[r2SCAN meta-GGA] ordered Ta0.5Nb0.5W2 [C2/m, no. 12]: C44 = 113 GPa, C55 = 123 GPa, C66 = 114 GPa, C15 = 7.7 GPa, C25 = 1.0 GPa, C35 = -16.5 GPa
[r2SCAN meta-GGA] MgZr2Rh2 [P4/mbm, no. 127]: C11 = 169 GPa, C12 = 118 GPa, C13 = 112 GPa, C33 = 202 GPa, C44 = 41.2 GPa, C66 = 52.4 GPa
[r2SCAN meta-GGA] SrBiVO5 [P-1, no. 2]: C44 = 27.5 GPa, C55 = 40.7 GPa, C66 = 23.8 GPa, C14 = -2.1 GPa, C15 = 0.3 GPa, C16 = 12.8 GPa
[r2SCAN meta-GGA] TiNiSi-type MnCoGe: C44 = 77.3 GPa, C55 = 70.7 GPa, C66 = 70.5 GPa
[r2SCAN meta-GGA] SmMoO4Br [P-1, no. 2]: C11 = 117 GPa, C12 = 27.7 GPa, C13 = 47.0 GPa, C22 = 137 GPa, C23 = 24.2 GPa, C33 = 116 GPa
[r2SCAN+rVV10] C12H16N4Na [C2/c, no. 15]: C44 = 6.2 GPa, C55 = 8.2 GPa, C66 = 7.5 GPa, C15 = -2.7 GPa, C25 = -6.0 GPa, C35 = 0.0 GPa
[r2SCAN meta-GGA] Y3O3Se [R-3, no. 148]: C11 = 187 GPa, C12 = 84.5 GPa, C13 = 61.5 GPa, C33 = 168 GPa, C44 = 64.6 GPa, C14 = 0.1 GPa
[r2SCAN meta-GGA] ScAsO3 [C2/c, no. 15]: C46 = -0.5 GPa
[r2SCAN meta-GGA] TiCuZnSn [Pmmm, no. 47]: C11 = 197 GPa, C12 = 89.6 GPa, C13 = 75.5 GPa, C22 = 204 GPa, C23 = 76.2 GPa, C33 = 177 GPa
[r2SCAN meta-GGA] La3Pd4Zn2 [C2/m, no. 12]: C11 = 84.4 GPa, C12 = 81.0 GPa, C13 = 64.7 GPa, C22 = 123 GPa, C23 = 75.3 GPa, C33 = 90.1 GPa
[r2SCAN meta-GGA] Ba8Ge2Si [C2/m, no. 12]: C11 = 28.7 GPa, C12 = 14.8 GPa, C13 = 10.1 GPa, C22 = 33.6 GPa, C23 = 9.8 GPa, C33 = 26.1 GPa
[r2SCAN meta-GGA] ZrCo6Ge6 [P6/mmm, no. 191]: C11 = 319 GPa, C12 = 91.7 GPa, C13 = 116 GPa, C33 = 442 GPa, C44 = 95.4 GPa